We ran GGA-PBEsol on a vanadium-for-Ti substitution in TiSi2 (titanium disilicide) (Fddd, No. 70) (axes labelled so that c > b > a) (remark: not checked against measurements) and found that its formation energy relative to the most stable V site in the extreme Ti-rich limit, where a native defect has zero formation energy is 0.00 eV, its formation energy relative to the most stable V site in the extreme Si-rich limit, where a native defect has zero formation energy is 0.00 eV and its ΔEf relative to the most stable V site (midpoint chemical potentials) is 0.00 eV.

We ran RPBE on a vanadium-for-Ni substitution in NiSi (nickel monosilicide) (Pnma, No. 62) (remark: not checked against measurements) and found that its formation energy relative to the most stable V site in the extreme Ni-rich limit, where a native defect has zero formation energy is 0.65 eV, its formation energy relative to the most stable V site in the extreme Si-rich limit, where a native defect has zero formation energy is 0.00 eV and its ΔEf relative to the most stable V site (midpoint chemical potentials) is 0.00 eV.